Simulation summary

SrZr4CN4 (space group R-3m), (0001) face | r2SCAN (remark: on (0001), with the saddle 0.50 eV below the gas) | barrier to splitting gaseous NH3 in r2SCAN: 0.00 eV
Y4SiTe3 (space group P2/c), (121) face | r2SCAN (remark: on (121), with the saddle 0.05 eV below the gas) | barrier to splitting gaseous NH3 in r2SCAN: 0.00 eV
DyAu2Al2 (space group P4/nmm), (112) face | r2SCAN (remark: on (112), with the saddle 0.09 eV below the gas) | barrier to splitting gaseous NH3 in r2SCAN: 0.00 eV
Y4AlTe3 (space group P2/c), (10-1) face | r2SCAN (remark: on (10−1), with the saddle 0.15 eV below the gas) | barrier to splitting gaseous NH3 in r2SCAN: 0.00 eV
CrNi14Si (space group Pmmm), (011) face | r2SCAN (remark: on the CrNi7 side of (011), with the saddle 0.18 eV below the gas) | barrier to splitting gaseous NH3 in r2SCAN: 0.00 eV
HfCu6Al6 (space group Immm), (010) face | r2SCAN (remark: on the Al side of (010), with the saddle 0.08 eV below the gas) | barrier to splitting gaseous NH3 in r2SCAN: 0.00 eV
HfTa3C4 (space group Pm-3m), (100) surface | r2SCAN (remark: on the TaC side of (100), N next to Ta, H to C and Ta) | barrier to splitting gaseous NH3 in r2SCAN: 0.22 eV | barrier to splitting adsorbed NH3 in r2SCAN: 1.15 eV | transition-state energy for splitting NH3 in r2SCAN: 0.22 eV
Ga4Al12As15Te (space group I-43m), (110) face | r2SCAN (remark: on the GaAl3As4 side of (110), with the saddle 0.29 eV below the gas) | barrier to splitting gaseous NH3 in r2SCAN: 0.00 eV
Ga8Al7Ge2SiAs14 (space group Fmm2), (111) face | r2SCAN (remark: on the GaAl3As4 side of (111), with the saddle 0.40 eV below the gas) | barrier to splitting gaseous NH3 in r2SCAN: 0.00 eV
Zr3Ni3Sb4 (space group I-43d), (110) surface | r2SCAN (remark: on (110), with the saddle 0.45 eV below the gas) | barrier to splitting gaseous NH3 in r2SCAN: 0.00 eV
Y4GaTe3 (space group P4_122), (110) face | r2SCAN (remark: on (110), with the saddle 0.07 eV below the gas) | barrier to splitting gaseous NH3 in r2SCAN: 0.00 eV
Li4CaO (space group P4/nmm), (001) surface | r2SCAN (remark: on the CaO side of (001), with the saddle 0.11 eV below the gas) | barrier to splitting gaseous NH3 in r2SCAN: 0.00 eV
NaY14Ga3S12 (space group Cm), (010) face | r2SCAN (remark: on the NaY4GaS4 side of (010), with the saddle 0.13 eV below the gas) | barrier to splitting gaseous NH3 in r2SCAN: 0.00 eV
Ba3PbO (space group Imma), (121) face | r2SCAN (remark: on (121), with the saddle 0.38 eV below the gas) | barrier to splitting gaseous NH3 in r2SCAN: 0.00 eV
Ba3GeO4 (space group R3m), (11-20) face | r2SCAN (remark: on (11−20), with the saddle 0.24 eV below the gas) | barrier to splitting gaseous NH3 in r2SCAN: 0.00 eV
GaAl3Sb4 (space group I-42m), (102) face | r2SCAN (remark: on (102), with the saddle 0.14 eV below the gas) | barrier to splitting gaseous NH3 in r2SCAN: 0.00 eV